Calculations on silicon replacing gallium (SiGa) in GaAl$_3$As$_2$Sb$_2$ [P$\bar{4}$m2] (1 in 4) with r²SCAN+SOC yield a substitution energy of 1.72 eV.
With r²SCAN+D3(BJ), we obtain for niobium replacing vanadium (Nb$_\text{V}$) in V$_2$NAs [P6$_3$/mmc] (1 in 16) a substitution energy of 0.22 eV.
With DFT-HSE06, we obtain for sodium replacing magnesium (NaMg) in Mg$_2$CuAlSe$_4$ [I$\bar{4}$2m] (1 in 8) (remark: doubtful: it includes the strain energy of another functional's geometry) a substitution energy of 2.27 eV.
Calculations on zirconium replacing molybdenum (ZrMo) (site 1 of 3) in WMo$_5$N$_6$ [R32] (1 in 20) with PET-MAD-S 1.6 (machine-learned potential) yield a substitution energy of -2.76 eV.
With PET-MAD-S 1.6 (machine-learned potential), we obtain for selenium replacing tellurium (SeTe) (next to 6 Te) in PbTe$_3$ [P4/nmm] (1 in 24) a substitution energy of 0.09 eV.
With BEEF-vdW, we obtain for manganese replacing osmium (MnOs) (site 2 of 2) in OsSi$_2$ [Cmce] (1 in 8) (remark: doubtful: it includes the strain energy of another functional's geometry) a substitution energy of 0.50 eV.
With DFT-PBEsol, we obtain for Sn substituting for Sb in Y2Pt9Sb [P4/mmm] (1 in 4) a substitution energy of -0.86 eV.
Calculations on lead replacing aluminum (PbAl) (4-fold site) in Sr$_2$Pt$_4$Al$_3$Si [C222] (1 in 9) with DFT-PBEsol yield a substitution energy of 1.68 eV.
With SevenNet-l3i5 (machine-learned potential), we obtain for Li substituting for Hf in AlB2-type HfB2 [P6/mmm] (1 in 8) a substitution energy of 2.28 eV.
Calculations on Al substituting for Zn in SrAu2ZnSn [I-4m2] (1 in 5) with r²SCAN+rVV10 (remark: doubtful: it includes the strain energy of another functional's geometry) yield a substitution energy of -0.30 eV.
Calculations on germanium replacing oxygen (GeO) in BaWO$_4$ [C2/c] (1 in 16) with DFT-HSE06 yield a substitution energy of 7.36 eV.
With DFT-PBEsol, we obtain for cadmium replacing copper (CdCu) in stannite-type Cu$_2$ZnSnS$_4$ (1 in 10) a substitution energy of 0.28 eV.
With optB86b-vdW, we obtain for platinum replacing bismuth (PtBi) in rhombohedral perovskite BiAlO$_3$ (1 in 8) (remark: doubtful: it includes the strain energy of another functional's geometry) a substitution energy of 4.31 eV.
Calculations on magnesium replacing zinc (MgZn) in stannite Cu$_2$ZnGeTe$_4$ (1 in 4) with DFT-r2SCAN yield a substitution energy of -0.82 eV.
With DFT-HSE06, we obtain for magnesium replacing silver (MgAg) (site 3 of 4) in Ag$_2$Cu$_3$In [P3m1] (1 in 16) (remark: doubtful: it includes the strain energy of another functional's geometry) a substitution energy of -0.59 eV.
Calculations on manganese replacing copper (MnCu) (site 3 of 3) in Ca$_2$Cu$_4$AlGe$_3$ [C222] (1 in 12) with DFT-r2SCAN yield a substitution energy of 0.57 eV.
Calculations on Ta substituting for Zr (15-fold site) in Zr5Ge3 [P63/mcm] (1 in 20) with DFT-HSE06 yield a substitution energy of 1.37 eV.
Calculations on mercury replacing zinc (HgZn) in Y$_4$CuZn$_2$Ga [R$\bar{3}$m] (1 in 8) with DFT-HSE06 yield a substitution energy of -0.40 eV.
Calculations on zinc replacing copper (ZnCu) in Hf$_2$CuAs$_4$ [P$\bar{4}$m2] (1 in 4) with DFT-PBEsol (remark: doubtful) yield a substitution energy of 0.38 eV.
Calculations on Fe substituting for Sb in rhombohedral Sb [R-3m] (1 in 32) with DFT-HSE06 yield a substitution energy of 2.84 eV.
Calculations on Hf substituting for V in V2NbMoS8 [Imm2] (1 in 4) with r²SCAN+D3(BJ) (remark: doubtful: it includes the strain energy of another functional's geometry) yield a substitution energy of -1.09 eV.
Calculations on zinc replacing gallium (ZnGa) in Y$_2$Ir$_3$Ga [R$\bar{3}$m] (1 in 4) with DFT-PBEsol yield a substitution energy of 0.70 eV.
With DFT-r2SCAN, we obtain for tantalum replacing titanium (TaTi) (14-fold site) in TiW [I4/mmm] (1 in 16) a substitution energy of -0.07 eV.
Calculations on Au substituting for Pb in PbO2 [Pnma] (1 in 8) with r²SCAN+rVV10 yield a substitution energy of 3.76 eV.
With SevenNet-l3i5 (machine-learned potential), we obtain for tin replacing lithium (SnLi) in antifluorite Li$_2$O (1 in 16) a substitution energy of 4.56 eV.
Calculations on Bi substituting for Sn (site 2 of 2) in MgSn3 [I4/mmm] (1 in 24) with AM05 (remark: doubtful: it includes the strain energy of another functional's geometry) yield a substitution energy of 0.16 eV.
With PET-OMat-S (machine-learned potential), we obtain for cadmium replacing sodium (CdNa) in CsNaSe [P4/nmm] (1 in 8) a substitution energy of 1.58 eV.
With DFT (LDA), we obtain for sodium replacing lithium (NaLi) in LiPbBr$_3$ [P2$_1$/m] (1 in 6) (remark: doubtful: it includes the strain energy of another functional's geometry) a substitution energy of 0.12 eV.
With DFT-PBEsol, we obtain for sulfur replacing fluorine (SF) in MgTl$_2$MnF$_6$ [Fm$\bar{3}$m] (1 in 18) (remark: doubtful) a substitution energy of 3.99 eV.
With r²SCAN+D4, we obtain for selenium replacing phosphorus (SeP) (site 3 of 7) in In$_4$GaAl$_2$P$_7$ [Imm2] (1 in 14) a substitution energy of 0.63 eV.
Calculations on strontium replacing calcium (SrCa) in CaMg$_3$ [P6$_3$/mmc] (1 in 12) with optB88-vdW (remark: doubtful: it includes the strain energy of another functional's geometry) yield a substitution energy of 0.18 eV.
Calculations on lead replacing silicon (PbSi) in Y$_2$RuFeSi$_2$ [P$\bar{4}$m2] (1 in 8) with r²SCAN+SOC (remark: doubtful: it includes the strain energy of another functional's geometry) yield a substitution energy of 1.88 eV.